Simulation summary

monoclinic Rb2NpF7 (#15)
functional: r2SCAN shifted to the HSE06 gap
index of refraction at 589 nm for light polarized 11° from the c-axis: 1.58
index of refraction along b at a wavelength of 589 nm: 1.62
RI at 589 nm (vibration direction 24° from a): 1.64

Sr3Os2O10 (C2/m)
functional: r2SCAN shifted to the HSE06 gap
RI at 589 nm (vibration direction 28° from a): 2.78
index of refraction along b at a wavelength of 589 nm: 2.93
index of refraction at 589 nm for light polarized 53° from the c-axis: 5.97

orthorhombic CsRbMgSn (#38)
functional: r2SCAN shifted to the HSE06 gap
refractive index along the a axis at 589 nm: 3.89
index of refraction along b at a wavelength of 589 nm: 2.32
c-axis refractive index at 589 nm: 3.51

AgP3Se6 (C2)
functional: r2SCAN+rVV10 shifted to the HSE06 gap
refractive index (589 nm, nearly ⊥ ab plane): 3.49
index of refraction along b at a wavelength of 589 nm: 4.42
RI at 589 nm (vibration direction 3° from a): 4.72